GGA-PBE predicts that Zr4Al2SbP (Pm) has a DOS near E_F (about ±0.2 eV) of 0.336 states/eV per atom. r²SCAN predicts that fergusonite yttrium tantalate (C2/c) has a structural energy difference relative to the P-4m2 form of -233.2 meV per atom. GGA-PBEsol gives Ta7NbC2N2 (Pm) an atomic volume of 13.4 Å3/atom. optB88-vdW predicts that Zr2Ta3N5 (R-3m) (remark: doubtful) has a DOS near E_F (about ±0.2 eV) of 0.429 states/eV per atom. r²SCAN gives BaMgF2Br2 (Cm) an effective mass of electrons of 0.91 m₀. RPBE predicts that HfTa2Nb3C6 (Cm) (+3% biaxial strain in the (100) plane) has a DOS near E_F (about ±0.4 eV) of 0.331 states/eV per atom. GGA-PBE gives NaAgClBr (R3m) (+3% biaxial strain in the (0001) plane, other dimensions held) an average nearest-neighbor distance ⟨d_NN⟩ of 2.874 angstrom, a shortest Br nearest-neighbour distance of 2.881 angstrom and a longest Br bond length in the first coordination shell of 3.135 angstrom. mBJ predicts that Pb3Ta2O8 (C2) has a calculated E_gap of 4.07 eV. LDA+SOC predicts that Sn2CGe (P3m1) has a DOS near E_F (about ±0.2 eV) of 0.234 states/eV per atom. rVV10 gives TaWS4 (P-6m2) (remark: without LO-TO splitting) a maximum zone-center phonon frequency (no LO-TO splitting) of 398 cm-1. GGA-PBEsol predicts that CZTS (I-42m) (+2.25% biaxial strain in the (110) plane, other dimensions held) has an energy difference ΔE with respect to the unstrained lattice of 10.17 meV per atom and an avg. in-plane stress (+ = tension) of 3.727 GPa. MACE-MPA-0 (machine-learned potential) predicts that Ti2Ta2Ru5Al (Amm2) (+2% uniaxial strain along [001], other dimensions held) has an energy difference ΔE with respect to the unstrained lattice of 6.517 meV per atom and a uniaxial stress (tension positive) of 6.794 GPa.